Calculated properties

gaseous GaMe2(nBu) (name: butyldimethylgallium) was studied in ωB97M-V//ωB97X-D3(BJ), where its contribution of carbon 2p atomic orbitals to the molecular orbital that loses an electron on vertical ionization equals 71 %, its contribution of hydrogen 1s atomic orbitals to the molecular orbital that loses an electron on vertical ionization equals 12 %, its contribution of gallium 4p atomic orbitals to the molecular orbital that loses an electron on vertical ionization equals 10 % and its root-mean-square orbital radius r_rms of the electron removed by vertical ionization equals 2.0 Å.

Within ωB97M-V//ωB97X-D3(BJ), gaseous Ru(cod)(CO)3 (name: tricarbonyl(1,5-cyclooctadiene)ruthenium) is found to have a contribution of carbon 2p atomic orbitals to the molecular orbital that loses an electron on vertical ionization of 40 %, a contribution of ruthenium 4d atomic orbitals to the molecular orbital that loses an electron on vertical ionization of 37 %, a contribution of carbon 2s atomic orbitals to the molecular orbital that loses an electron on vertical ionization of 10 %, a contribution of oxygen 2p atomic orbitals to the molecular orbital that loses an electron on vertical ionization of 5 %, a contribution of hydrogen 1s atomic orbitals to the molecular orbital that loses an electron on vertical ionization of 5 % and a root-mean-square orbital radius r_rms of the electron removed by vertical ionization of 1.9 Å.